DFT results

Calculations on an O atom (neighbours Ga at 1.88 Å (which has 4 O), Zn at 1.94 Å (4 O), Ga at 2.07 Å (5 O)) in amorphous oxide with a metal composition of In:Ga:Zn = 3:1:2 (pristine, quenched model 4) with HSE06 ΔSCF on r2SCAN geometries (remark: not checked against measurements; a learned potential made the glass) yield a ΔE<sub>B</sub>(O 1s) with respect to the pristine-film O average of -0.03 eV. With r2SCAN + Kubo-Greenwood on PBEsol geometries, we obtain for anti-site disordering in Os<sub>2</sub>Al<sub>3</sub> [I4/mmm] (long-range order parameter 0.00, where 1 is ordered and 0 random, begun with parallel moments, atoms at rest, averaged over directions, two spin channels in parallel) (remark: not checked against measurements; spin mixing could raise it; the lattice partly rebuilt itself on relaxing; a cell changed shape, which a film might not allow; this functional tends to overestimate metals' moments) a ρ<sub>res</sub> of 299 μΩ·cm. With RPBE//r2SCAN+rVV10, we obtain for initially bare bixbyite Y2O3(111), after replacing 3.1 O per nm² by 2 Cl each (1.94 nm² cell) (remark: a rebuilt layer, which a real surface needn't reach) a vacuum potential energy step change from the unmodified surface, relative to the deep-slab potential of 1.49 eV. With r2SCAN+rVV10, we obtain for tetragonal (P42/nmc) Hf0.5Zr0.5O2 with Gd on 6.25% of the cation sites and compensating vacancies on 1.56% of the O sites (clamped to the polar phase's (111) plane at +1% biaxial strain, in its own lowest orientation, one quasi-random Hf15Zr15Gd2O63 cell) (remark: this method missed its lab check; the tetragonal cell is distorted, and is tetragonal only on average) an average clamped static dielectric constant of 37.9, an out-of-plane static dielectric constant (constant strain, fourfold axis ~55° from the surface normal) of 33.9, a minimum principal value of the static relative permittivity tensor at fixed strain of 20.1, an intermediate principal static κ at fixed strain of 42.0 and a highest principal component of the static clamped-strain permittivity of 51.7. With HSE06, we obtain for interstitial Cl in a heterostructure of monoclinic ZrO<sub>2</sub>(010) between TiN(001) electrodes carrying 5.5 extra O per square nanometre (distance to the outermost electrode plane 2.3 Å, interface 1, sheet density 9.2×10¹³ cm⁻²) (remark: one site in one model; not checked against measurements) a ΔE<sub>f</sub> at the gate-electrode Fermi level, Cl<sub>2</sub> molecules as reference of 0.44 eV. Calculations on InBi [P4/nmm] (r2SCAN-optimized geometry) with LAK + Boltzmann transport with a constant mean free path (remark: not checked against measurements; without dispersion, so weakly bound layers or chains may lie too far apart) yield a relative resistivity change in a transverse magnetic field (orbital effect, averaged over three axes, B times mean free path of 100 T nm) of 4.6 %, a relative resistivity change in a transverse magnetic field (orbital effect, averaged over three axes, B times mean free path of 1000 T nm) of 110 %, a longitudinal orbital magnetoresistance Δρ/ρ at Bℓ = 100 T nm, averaged over three axes of 2.4 % and a longitudinal orbital magnetoresistance Δρ/ρ at Bℓ = 1000 T nm, averaged over three axes of 26 %. With ωB97M-V/SMD//B3LYP-D4 with 12 explicit outer waters, we obtain for aqueous [Ag(NH2OH)(OH)] (linear, singlet, ligand bound by 1 amine N, protonated at O on N; ligand, in any protonation state: hydroxylamine) a total outer-water charge (IAO) of -0.12 e. Calculations on Si3Ge (P-4m2) with Te on 4.17% of the Si sites (1.5×10²¹ cm⁻³) (ordered alloy, periodic array of neutral dopants, site beside 2 Si and 2 Ge, at the undoped r2SCAN lattice, site symmetry mm2, no spin-orbit coupling) with HSE06 on r2SCAN geometries (remark: not checked against measurements; another form is close in energy, and other methods may prefer it; the sampled k-points may miss some valleys) yield a Fermi energy measured from the bottom of the conduction band in the dopant-free host with as many added electrons and a uniform neutralizing background of 0.746 eV. Calculations on the Pt_6 cluster on Ru(0001) with a 1/4 ML (2×2) O overlayer in hcp hollow sites (minimum-energy surface-parallel geometry) with r2SCAN+rVV10 (remark: the program warned about an electronic state; the slab's magnetism may be an artefact) yield a smallest Pt-Pt separation within the cluster of 2.56 angstrom, a nearest-neighbour distance to surface Ru of 2.59 angstrom, a q<sub>B</sub>(cluster) of -1.08 e, a net spin magnetization of the cluster by Hirshfeld partitioning of 0.0 μB and a cluster–support adhesion energy, E<sub>adh</sub> (gas-phase cluster fixed in the adsorbed geometry as reference, positive for binding) of 15.81 eV. With r2SCAN+rVV10, we obtain for Si(nPr)Cl3 adsorbed on Co(0001), with a full layer of H in fcc hollows (associative (non-dissociative) adsorption at 1.19 nm⁻²) a nearest nonbonded approach of adsorbate H to surface Co of 3.02 angstrom. With r2SCAN on r2SCAN+rVV10 geometries, we obtain for an N atom (in C4H13N2Si; bonded to 2 C and Si) of reacted SiH(NMe2)3 (split into C4H13N2Si (on Si) and C2H6N (on Si)) on bare Si(100), with buckled dimers (p(2×2)) (coverage 0.85 per nm²) (remark: other products may be lower) an atoms-in-molecules (AIM) charge on N in the ground state of -1.57 e, a N Bader charge (core-hole state, incl. hole charge) of -1.35 e and a Bader electrons gained by the adsorbate upon core-hole creation (overestimates the charge transfer) of 0.39. With LDA on r2SCAN+rVV10 geometries, we obtain for substitutional B on the Al site at the 180° domain wall lying in the (10-10) plane of wurtzite AlN (zigzag inversion domain boundary IDB*, -2% biaxial strain in the basal plane, charge state 0, one defect per 92 Å² of wall area) (remark: not checked against measurements) a defect–wall interaction energy, with attraction counted as positive of 0.215 eV and a defect energy offset between the two domains, magnitude of 0.000 eV. With r²SCAN, we obtain for a Hf–H defect pair (Hf<sub>Zr</sub>–H<sub>i</sub>) in monoclinic ZrO<sub>2</sub> [P2<sub>1</sub>/c] (charge +1, C1 symmetry, local vibrational mode: the highest of 2, mainly a stretch of O-H) (remark: the neighbours' giving way would lower it by roughly 2%) an anharmonic fundamental wavenumber without mode coupling of 3319 cm-1, a ν<sub>anh</sub>(0→2) of 6437 cm-1, an anharmonic fundamental wavenumber with deuterium substituted for hydrogen of 2452 cm-1, an anharmonicity-corrected H/D isotopic wavenumber ratio of 1.354 and an anharmonic frequency shift relative to the harmonic value of -5.5 %. Calculations on the gas-phase reaction SiF3(NC4H8) → SiF3 + NC4H8 (NC4H8: pyrrolidino) with ωB97M-V//PBE0-D3(BJ) (remark: not checked against measurements) yield a DH_298 (bond dissociation enthalpy) of 440.9 kJ/mol, a Gibbs free energy of reaction at 298 K and 1 bar of 389 kJ/mol, a Gibbs free energy of reaction at 500 K and 1 bar of 351 kJ/mol and a Gibbs free energy of reaction at 700 K and 1 bar of 313 kJ/mol. With PBE0-D3(BJ)//ωB97X-D3(BJ), we obtain for the formation of the Ti(NH<sub>2</sub>)<sub>2</sub>⁺/NH<sub>2</sub>⁻ ion pair in electron collisions with free Ti(NH<sub>2</sub>)<sub>3</sub> molecules (remark: not checked against measurements) a 0 K thermochemical limit for the reaction of 9.79 eV. With r2SCAN molecular dynamics, we obtain for one impact of a neutral 6.8 eV Xe atom on Pt(111) without adsorbates (incidence angle 45° from the surface normal, impact parameters 1.53 and 1.54 Å to two top-layer Pt atoms, slab at 0 K) (remark: not checked against measurements; one trajectory, not a mean) a number of broken bonds remaining in the slab of 0.00.